HfZrO4 (Pc), neutral Zr vacancy, 24-atom cell by PBEsol -> mean outward shift of the defect site's first shell of neighbours 0.244 Å, largest shift of a host atom 0.860 Å
ordered Ge$_{0.3}$Si$_{0.7}$ (No. 160), neutral antisite Ge on the Si sublattice (site 2 of 7), 40-atom supercell by PBEsol -> mean outward shift of the defect site's first shell of neighbours 0.032 Å, largest shift of a host atom 0.038 Å
GaAl$_{2}$PAs$_{2}$ (No. 44), neutral As vacancy, 30-atom supercell by PBE -> mean outward shift of the defect site's first shell of neighbours -0.209 Å, largest shift of a host atom 0.498 Å
In$_{2}$Al$_{4}$NP$_{5}$ (No. 1), neutral antisite P on the Al sublattice (site 3 of 4), 24-atom supercell by r2SCAN -> mean outward shift of the defect site's first shell of neighbours -0.046 Å, largest shift of a host atom 0.131 Å
Ba$_{2}$GaTaO$_{6}$ (No. 123), neutral O vacancy (next to 1 Ga and 1 Ta), 30-atom supercell by PBEsol -> mean outward shift of the defect site's first shell of neighbours -0.190 Å, largest shift of a host atom 0.453 Å
WSTe (No. 187), neutral W vacancy (next to 6 Te), 36-atom supercell by r2SCAN+rVV10 -> mean outward shift of the defect site's first shell of neighbours -0.093 Å, largest shift of a host atom 0.116 Å
In$_{2}$GaP$_{3}$ (No. 156), neutral In vacancy (site 2 of 2), 24-atom supercell by PBEsol -> mean outward shift of the defect site's first shell of neighbours -0.272 Å, largest shift of a host atom 0.303 Å
ordered NbAs$_{0.25}$P$_{0.75}$ (No. 5), neutral antisite As on the Nb sublattice (site 2 of 3), 32-atom supercell by PBE -> mean outward shift of the defect site's first shell of neighbours 0.059 Å, largest shift of a host atom 0.117 Å